Simulation summary

In₂S₃ in R-3c, Ru on the In site, on 1 of 12 sublattice sites; PBEsol+SOC; total magnetization of the cell: 0.981 μB; largest on-site spin moment: 0.604 μB; magnitude of the largest atomic orbital magnetic moment: 0.043 μB
Ta₄Pd in Fmmm; EAM (force field) (remark: doubtful: it relaxed to a cell whose proportions differ from the given one's by over 8%); Hill shear modulus: 55.37 GPa; polycrystalline Young's modulus (Hill): 150.6 GPa; Hill-averaged Poisson ratio: 0.360; longitudinal wave speed c_L in a polycrystal: 4.031 km s⁻¹; polycrystalline shear wave velocity: 1.886 km s⁻¹; Debye temperature (elastic): 242.5 K